Simulation summary

## As₂F₁₂Zn in P-1, triclinic, external pressure of 4.5 GPa
optB88-vdW results
calculated E_gap: 4.44 eV

## La3Al15Zr5O37 in Cc
r²SCAN results
remark: doubtful: the cell isn't fully relaxed
calculated E_gap: 4.18 eV

## CuCN2 in R-3m, -4.5% uniaxial strain along [0001], other dimensions held
GGA-PBEsol results
calculated E_gap: 0.00 eV

## AgAl₂Pd₆ in Fmmm, orthorhombic
HSE results
calculated E_gap: 0.00 eV

## Au₂BaS₃SeSi in P1, triclinic, P1 site ordering, fraction of unlike pairs = 50%
PBE0 results
calculated E_gap: 2.44 eV

## AgBr₃Fr₄ in Cmmm, orthorhombic
r²SCAN+SOC results
calculated E_gap: 2.12 eV

## AgAu₅In₄Sb₄ in P-1, triclinic, (100) biaxial strain, ε = +1.5%
GGA-PBEsol results
calculated E_gap: 0.00 eV

## WTi2IrO8 in Cmm2, -0.75% uniaxial strain along [001]
MGGAC results
calculated E_gap: 0.00 eV

## B₃In₂N₅ in I-4m2, tetragonal, external pressure of 4 GPa
r²SCAN results
calculated E_gap: 0.95 eV

## rutile IrO₂, +4.5% [110]/[001] shear strain
HISS results
calculated E_gap: 0.00 eV
experiment: unstrained IrO2 (rutile, P42/mnm): band gap = 0 eV (metallic, no gap)

## AuInNi in Imma, orthorhombic, +1.6% [010] uniaxial strain
r²SCAN results
calculated E_gap: 0.00 eV

## AgGaSe₂ in Ibam, orthorhombic
sX-LDA results
calculated E_gap: 1.77 eV
experiment: AgGaSe2 (I-42d): band gap = 1.8 eV

## HfNbSbZr in I4/mmm, tetragonal
SOGGA results
calculated E_gap: 0.00 eV

## FMg₆NSiSn in F-43m, cubic, -2.4% [111] uniaxial strain
HSE results
calculated E_gap: 0.00 eV

## LiNaAl2Se4 in Amm2
M06-SX results
calculated E_gap: 3.04 eV

## Co₃MoSi₂ in P4/mmm, tetragonal
PBEsol+SOC results
calculated E_gap: 0.00 eV